Computed values

At the r2SCAN level, α-BaAlF5 (at 600 K) shows a median free path ℓ of the phonons that carry heat of 4.7 nm, a median heat-carrier speed of 2.2 km/s and a κ-weighted median phonon relaxation time of 1.9 ps.